Calculated properties

| Formula | Space group | Functional | Formation energy from the elements [eV/atom] |
|---|---|---|---|
| LaGaSe2 | P21/m | r²SCAN+rVV10 | -1.59 |